An In atom (bonded to 6 O at 2.12 to 2.45 Å) in low-density non-crystalline InGaZnO₄ (mass density 4.75 g/cm³) (no defects, quench #8) was studied in HSE06 on r²SCAN geometries (remark: such values missed their lab check, which had only other elements; a learned potential made the glass), where its quadrupole coupling C_Q of ¹¹⁵In equals -105 MHz.